AlN (space group P6₃mc), substitutional C solute on the Al site at the (0001) growth fault (I1), charge state +1; PBEsol on r²SCAN geometries (remark: not checked against measurements); dopant segregation energy at the site closest to the fault plane, taken from the side of the polar fault with the lower dopant energy, negative values meaning segregation is favored: 0.135 eV; minimum segregation energy over sites near the planar fault, for the side of the polar fault on which the defect has the lower energy, negative if bound to the fault: 0.014 eV